Q: What does PBEsol+D3(BJ) give for Sr₂GeO₄ (Ama2)?
A: The total energy with respect to the P21/c structure is 57.45 meV per atom.